At the harmonic transition-state theory on RPBE//rev-vdW-DF2 level, the dissociation of adsorbed BHN(CH3)2 into adsorbed BN(CH3)2 and H on Mo(111) shows a log10(k_f/s⁻¹) at 200 °C of 11.5, a log10(k_f/s⁻¹) at 300 °C of 11.8, a log10(k_f/s⁻¹) at 400 °C of 12.0 and a log10 of the reverse rate constant in s⁻¹ at 300 °C, per site at unit coverages of 9.6. According to harmonic transition-state theory on r²SCAN+rVV10//rev-vdW-DF2, the dissociation of adsorbed CH3CH2O into adsorbed CH3CHO and H on Ru(0001) (remark: the same calculation in rev-vdW-DF2 missed its lab check on barriers) has a log10(k_f/s⁻¹) at 200 °C of 6.2, a log10(k_f/s⁻¹) at 300 °C of 7.4, a log10(k_f/s⁻¹) at 400 °C of 8.2 and a log10 of the reverse rate constant in s⁻¹ at 300 °C, per site at unit coverages of 6.4.